Computed values

Compound, Symmetry, Case, Theory, Remark, Result
GeSe2, I-42d, "Ge-site Li (Li_Ge), 1/10 substitution", PBEsol, "doubtful: the moment doesn't fit the electron count, so bands are partly filled on this k-mesh", total spin moment per cell 2.087 μ_B; maximum spin magnetic moment on a single atom 0.184 μ_B
CaFe2Si2, I4/mmm, -, HSE06, doubtful: it includes the strain energy of another functional's geometry, formation enthalpy -0.26 eV atom⁻¹
Zr2TiMnS6, R3, "neutral S vacancy (V_S) (site 2 of 2), supercell size: 30 atoms, reference: pure elements", PET-OMat-S (machine-learned potential), -, E_f 2.93 eV
L12 MnNi3, Pm-3m, -, PBEsol+DMFT, -, largest screened d-shell local moment in the paramagnetic phase 3.448 μ_B; largest instantaneous d-shell magnetic moment 3.627 μ_B